DFT results

Formula; Space group; Method; Result
Ga1 S2 Te1 Y4; P2/m, monoclinic; r2SCAN meta-GGA; Fermi-level DOS including spin-orbit effects 0.41 per eV per atom
Ca2 Ir2 Pt1; Immm, orthorhombic; r2SCAN meta-GGA; "Fermi-level DOS including spin-orbit effects 0.44 per eV per atom; E_coh with spin-orbit coupling 5.04 eV/atom"
TiW3; Immm; r2SCAN meta-GGA; "Fermi-level DOS including spin-orbit effects 0.74 per eV per atom; E_coh with spin-orbit coupling 6.91 eV/atom"
Ga5 La4 Pt2; P2/m, monoclinic; r2SCAN meta-GGA; Fermi-level DOS including spin-orbit effects 0.67 per eV per atom
Au2 Ba4 Pd1; C2/m, monoclinic; r2SCAN meta-GGA; Fermi-level DOS including spin-orbit effects 0.57 per eV per atom
Fe2 Hf3 Pd1; P4/mmm, tetragonal; r2SCAN meta-GGA; Fermi-level DOS including spin-orbit effects 0.52 per eV per atom
HfCu4Zn4; I4/mmm; r2SCAN meta-GGA; "Fermi-level DOS including spin-orbit effects 0.31 per eV per atom; E_coh with spin-orbit coupling 3.13 eV/atom"
Os1 Ta1 Zr1; Imma, orthorhombic; r2SCAN meta-GGA; "Fermi-level DOS including spin-orbit effects 0.70 per eV per atom; E_coh with spin-orbit coupling 7.43 eV/atom"
Ga11 Hf4 Zn1; P4mm, tetragonal; r2SCAN meta-GGA; Fermi-level DOS including spin-orbit effects 0.22 per eV per atom
La3 Li2 Pb4; C2/m, monoclinic; r2SCAN meta-GGA; Fermi-level DOS including spin-orbit effects 0.46 per eV per atom
Ir2 Rh1 Zr1; P4/mmm, tetragonal; r2SCAN meta-GGA; "Fermi-level DOS including spin-orbit effects 0.67 per eV per atom; E_coh with spin-orbit coupling 6.69 eV/atom"
Ba3Ta2MoO9; P-3m1; r2SCAN+U; Fermi-level DOS including spin-orbit effects 0.13 per eV per atom
Fe3 Ir4 Ni1; I4/mmm, tetragonal; r2SCAN meta-GGA; "Fermi-level DOS including spin-orbit effects 0.54 per eV per atom; E_coh with spin-orbit coupling 5.62 eV/atom"
Bi1 In1 Sn2; I4/mmm, tetragonal; r2SCAN+rVV10; Fermi-level DOS including spin-orbit effects 0.52 per eV per atom
Bi1 Ca8 Pd2; C2/m, monoclinic; r2SCAN meta-GGA; Fermi-level DOS including spin-orbit effects 0.56 per eV per atom
Ag4 Sn4 Sr3; Immm, orthorhombic; r2SCAN meta-GGA; Fermi-level DOS including spin-orbit effects 0.53 per eV per atom